Simulation summary

We ran r2SCAN meta-GGA on La₂ScRhO₆ (P2₁/c) and found that its CBM effective mass is 1.20 m₀.